r2SCAN run on Cl6MnRh (space group C2), 2D sheet, 1L finished: net magnetic moment μ = 0.50 μB/atom
SevenNet-l3i5 (machine-learned potential) run on Ca2PdNi3As4 (space group P-4m2), neutral Ni vacancy (4-fold site), 30-atom cell, from the pure elements finished: formation energy E_f = 0.62 eV
r2SCAN+rVV10 run on Pt2NiAl4 (space group R-3m), (10-10) surface, 4.8 Å film finished: workfunction = 4.51 eV
PET-OMat-S (machine-learned potential) run on CGe7 (space group R3m), neutral V_Ge center (site 1 of 3), Ge-rich chemical potentials, 32 atoms per supercell, biaxial ε∥ = -1.6% in (111) finished: formation energy E_f = 1.06 eV
PBEsol run on AlCuPdRh (space group F-43m), neutral V_Rh center, 32-site supercell, all Δμ = 0 relative to the elemental phases finished: formation energy E_f = 1.50 eV
r2SCAN+rVV10 run on I6Rb2Ru (space group Fm-3m), (111) slab, 6.4 Å slab (remark: doubtful: the run may have ended in a false, metastable or unconverged electronic or spin state) finished: theoretical band-gap energy = 0.00 eV
PET-OMat-S (machine-learned potential) run on Co2NiSi4Ti2 (space group P-3m1) finished: c44 = 73.36 GPa, Poisson's ratio νH in the Hill approximation = 0.318
r2SCAN run on Hf4ZrC2N3 (space group C2/m), (100) surface, 14.0 Å film finished: N(E) within ~0.2 eV of EF = 0.246 states/eV per atom
PBEsol run on La2Pt4AlSi3 (space group C222), neutral Pt vacancy (site 3 of 3), 30-atom cell finished: N(E) within ~0.4 eV of EF = 0.575 states/eV per atom
HSE06 run on AuAl (space group P63/mcm) finished: N(E) within ~0.4 eV of EF = 0.167 states/eV per atom
vdW-DF3-opt2 run on InTi3 (space group Pm-3m), (111) slab, 9.5 Å slab (remark: doubtful: it includes the strain energy of another functional's geometry) finished: γ_surf = 1.84 J m⁻²
PBEsol run on hexagonal H3LaO3, neutral V_H center, supercell size: 28 atoms finished: total spin magnetic moment of the cell = 1 μB, largest atomic spin magnetic moment = 0.710 μB
HSE06 run on Mo3Nb2Si10 (space group Fmmm), neutral Mo_Nb center, supercell size: 45 atoms finished: N(E) within ~0.4 eV of EF = 0.201 states/eV per atom
r2SCAN run on β-PbO2 (space group P42/mnm), (001) surface, 3.4 Å film finished: average nearest-neighbor distance = 2.081 Å, film thickness t from the outermost nuclear positions = 2.205 Å, shortest interatomic distance = 2.081 Å
r2SCAN+SOC run on V2Rh3 (space group Immm), (001) surface, 20.6 Å film finished: γ_surf = 2.25 J m⁻²
SOGGA11 run on Hf2N6Sc3Zr (space group C2/m), neutral V_N center (site 2 of 2), supercell size: 36 atoms finished: N(E) within ~0.4 eV of EF = 0.234 states/eV per atom